Simulation summary

| Formula | Space group | Theory | Remark | Effective mass of electrons [m_0] |
|---|---|---|---|---|
| GaInLi₂S₃Se | P1, No. 1 | r2SCAN+D3(BJ)-ATM | - | 0.32 |
| SnNa₂MgTe₄ | I4̄, No. 82 | rev-vdW-DF2 | - | 0.71 |
| ScCaKF₆ | P6̄, No. 174 | MVS | doubtful | 6.25 |
| ThOHCl | R3̄m, No. 166 | r2SCAN+D3(BJ) | doubtful: two programs disagree under rVV10 | 3.87 |
| GaLaSe₂ | Pmn2₁, No. 31 | r2SCAN | doubtful | 0.76 |
| Mg₂Ge₂PAs₃ | C2, No. 5 | r2SCAN | - | 0.13 |
| ScAlPAs | Cc | r2SCAN | - | 1.50 |
| Ga₄B₃P₇ | R3m, No. 160 | r2SCAN | - | 0.31 |
| Pb₅SeTe₄ | R3m, No. 160 | r2SCAN+rVV10 | - | 0.32 |
| Sn2GeSiO8 | C2/m | PBEsol | - | 0.23 |
| Zn₃HgMgTe₅ | R3m, No. 160 | PBEsol | - | 0.06 |
| Al₄CdP₄S | R3m, No. 160 | r2SCAN+D4 | - | 0.35 |
| GaBP₂ | P4̄m2, No. 115 | PBEsol+D3 | - | 0.25 |
| Zn₂Pb₂SSe₃ | R3m, No. 160 | r2SCAN | - | 0.74 |
| In₂Zn₂Ag₂Te₃Se₃ | P1, No. 1 | HISS | - | 0.12 |
| Zn₂CdBeS₄ | I4̄2m, No. 121 | r2SCAN | - | 0.23 |
| HfGe₂Si₃N₈ | R3̄m, No. 166 | PBEsol | - | 0.27 |
| TiRb₂Br₄Cl₂ | I4/mmm, No. 139 | MS1 | doubtful | 2.53 |
| MgPb₄S₃Se₂ | I4mm, No. 107 | r2SCAN | - | 0.28 |
| Sn₂CdSrO₆ | R3, No. 146 | PBEsol | - | 0.24 |
| ZnInAlTe4 | I-4 | HSE06 | - | 0.17 |
| CuLi₂AsS₄ | I4̄2m, No. 121 | r2SCAN | - | 0.44 |
| LaFrS₂ | P6₃/mmc, No. 194 | LAK | - | 0.58 |
| Sr₂RbCsP₂ | P4mm, No. 99 | LAK | - | 0.31 |